Simulation summary

According to r²SCAN-D4/SMD//B3LYP-D4, aqueous-phase scission of the silicon–oxygen bond in Si(OH)3-OSi(OH)3 (a molecular model for SiO2) by HF (4 further explicit waters, etchant at 1 mol/L, associative path) (remark: this method missed its lab check) has a Gibbs free energy of the reactant complex relative to the separated reactants at 25 °C of 2.1 kJ mol⁻¹, a Gibbs free energy change at 25 °C from the separated reactants to transition state 1 (Si-F bond-forming step) of 46.6 kJ mol⁻¹, a relative Gibbs energy of intermediate 1 (adduct, 25 °C, separated reactants = 0) of 15.7 kJ mol⁻¹, a ΔG‡(TS2, H transfer) measured from the separated reactants at 25 °C of 24.7 kJ mol⁻¹, a G(INT2, adduct) − G(separated reactants) at 25 °C of 27.6 kJ mol⁻¹ and a free energy at 25 °C of the third activated complex (cleavage of the Si-O bond) with the separated reactants taken as zero of 31.8 kJ mol⁻¹. At the r²SCAN+rVV10 level, MeOH adsorbed on GaN(0001), with three Cl for every four top Ga atoms (coverage 0.95 per nm², reacted: its O on 1 Ga, Cl came loose from the slab, and in the surface 6 Ga-Cl bonds opened and 2 Ga-Cl bonds formed) (remark: not checked against measurements; the slab has an unscreened polarization field; other products may be lower) shows an adsorption energy of the reacted state relative to the gas-phase molecule (negative if exothermic) of -0.79 eV. According to r2SCAN, the Bi atom at the Mo/Ta coincidence interface with Mo(110) ∥ bcc Ta(110) (one solute atom per 0.63 nm², matched at 9:8 surface cells, rotated by 19.5°, Ta strained by 1.1% and 1.1%) (remark: not checked against measurements; an idealized interface, with no sites tried inside the Ta; an atom of the conductor has entered the other material) has a surface segregation energy of the solute at the Ta fracture surface relative to a substitutional site in bulk Mo (negative = favorable) of -5.18 eV. At the HISS level, the carbon-tin pair (C_O–Sn_Hf) in monoclinic HfO2 (on the O site with 3 Hf neighbours at a mean 2.08 Å, net spin 2 μB at charge 0 and 1 μB at charge -1, in a metastable form at charge -1) (remark: one charge is never the lowest (negative U); the spin is unsure) shows a mass-weighted atomic displacement between the relaxed 0 and -1 charge states of 2.56 amu^½ Å and a maximum atomic displacement between charge states 0 and -1 of 0.14 Å. According to RPBE, hexagonal Ti5Si3 (space group P63/mcm) (Mn5Si3-type structure, in tension along [10-10], other stresses relaxed) has a Cauchy stress at 1% tensile strain of 2.19 GPa, a Cauchy stress at 2.5% tensile strain of 5.34 GPa, a Cauchy stress at 5% tensile strain of 10.1 GPa, a Cauchy stress at 7.5% tensile strain of 14.3 GPa, a Cauchy stress at 10% tensile strain of 17.9 GPa and a Cauchy stress at 12.5% tensile strain of 20.8 GPa. At the transition-state theory on rev-vdW-DF2//r²SCAN+rVV10 level, the reaction H* + H* → H2(g) (recombinative desorption) at two bonded surface atoms (Ga-H and As-H) on otherwise uncovered (110) GaAs at a lateral lattice strain of −3.0% (1.27 nm² cell) (remark: r2SCAN+rVV10 missed its lab check on barriers; a higher saddle may lie on the way) shows a log10(k/s⁻¹) at 400 °C of 4.4, a log10(k/s⁻¹) at 550 °C of 6.0 and a log10(k/s⁻¹) at 700 °C of 7.1. According to ωB97M-V/SMD//B3LYP-D4, the Si-O bond-breaking step in the wet etch of Si(OSiH3)(CH3)2-OSiH3 (low-k organosilicate glass cluster model) by aqueous F⁻ with NH4⁺ (3 further explicit waters, etchant at 1 mol/L, its parts already together, associative path) (remark: this method missed its lab check) has a maximum Gibbs energy rise from the reactants or any minimum to a later transition state at 25 °C of 78.0 kJ mol⁻¹ and a log10 of the pseudo-first-order Eyring rate constant per bond in s⁻¹ at 25 °C and 1 mol/L preassociated etchant of -0.9. At the RPBE//rev-vdW-DF2 level, the elementary step MoF6* → MoF5* + F* on Si-terminated MoSi2(112) (tetragonal phase) at an initial F* coverage of 7.3 nm⁻² (1.24 nm² cell) (remark: the surface itself rearranges; the layer rearranges into a higher form than its reference, and a lower one may exist; may include a further rebuilding of the surface; the saddle is mainly another motion than the bond's breaking; the clean surface's value is doubtful) shows a ΔETS relative to the clean surface (gas-phase reference for both) of 2.11 eV. According to r2SCAN, a free-standing 0.78 nm thick (101) film of Ta2Si (space group I4/mcm) (12 atomic layers, both faces Ta-terminated and cut 0.34 Å above the next Si layer) has a relaxed d_1,2 (top layer = 1, negative for inverted layer order) of -0.079 Å, a separation of atomic planes 2 and 3 from the top after relaxation of 0.591 Å and a separation of atomic planes 3 and 4 from the top after relaxation of 1.152 Å. According to r2SCAN, an O atom (bonded to 1 Ga and 3 Zn; 3.09 Å from the defect) at interstitial H (charge -1; as H on metal; nearest metals Zn at 1.6 Å, Zn at 1.6 Å, Ga at 3.0 Å, Zn at 3.5 Å and Zn at 3.6 Å) in amorphous oxide of Ga and Zn in the atomic ratio 1:2 (remark: such values missed their lab check; a learned potential made the glass; usually not the lowest form at this charge; includes a lasting rearrangement of the glass) has a ¹⁷O quadrupole coupling C_Q (eQV_zz/h) of -2.58 MHz and a quadrupolar asymmetry parameter ηQ of 0.15. According to optB88-vdW//rev-vdW-DF2, bond scission CH3CH2OH* → CH3CHOH* + H* on Mo(110) bearing 1.1 coadsorbed toluene per nm² (1.75 nm² cell) (remark: the same calculation in rev-vdW-DF2 missed its lab check on clean surfaces' barriers) has a forward activation barrier from the adsorbed reactant of 0.76 eV and a reverse Ea relative to isolated adsorbed products of 1.17 eV. At the PBE0-D3(BJ)//ωB97X-D3(BJ) level, the gas-phase abstraction Ir(cod)Cp + OH → Ir(cyclo[CH2CH2CHCHCH2CHCHCH])Cp + H2O (cod: 1,5-cyclooctadiene) (remark: the same calculation in ωB97M-V missed its lab check on transition metals' reaction enthalpies) shows a ΔH of reaction at 298 K of -109.9 kJ mol⁻¹.